When a vacancy on the O sublattice complexed with a vacancy on the O sublattice in monoclinic hafnium dioxide (in its lowest form at each charge) is calculated with r²SCAN (remark: the pair may not be bound; the supercell may bias an open shell's anisotropy; not checked against measurements), the strain derivative of the defect formation energy, dE_f/dε, for biaxial tension in the (001) plane, q = +3, E$_{F}$ at the VBM is 53 meV/% and the first derivative of the defect formation energy with respect to tensile strain, [100] uniaxial stress, q = +3, Fermi level pinned at the top of the valence band is 94 meV/%.

We ran PBE0-D3(BJ)//ωB97X-D3(BJ) on electron-impact ion-pair formation from gas-phase SiFBr$_{2}$I giving SiFBr$_{2}$⁺ and I⁻ (remark: not checked against measurements) and found that its E$_{th}$ (thermochemical, 0 K) is 8.10 eV.